DFT results

| Formula | Symmetry | System | Method | Volume [Å³/atom] |
|---|---|---|---|---|
| LaTiO2S | P4/mmm | - | DFT-PBE | 15.3 |
| Sr2RuZrO6 | P4/mmm | - | MACE-MPA-0 (machine-learned potential) | 13.8 |
| AuCu2In | F-43m, No. 216 | - | rVV10 | 16.6 |
| TiMoN2 | P4/mmm, No. 123 | - | DFT-r2SCAN | 9.8 |
| Nb6AlSb | Pm-3 | +1.5% uniaxial strain along [111] | DFT-PBE | 18.1 |
| InBAs2 | R3m, No. 160 | - | DFT-r2SCAN | 20.8 |
| Pb3CdTe4 | R-3m, No. 166 | - | DFT-PBEsol | 31.7 |
| Ba2ZrTiO6 | P4mm | started as P4mm | DFT-PBE | 14.3 |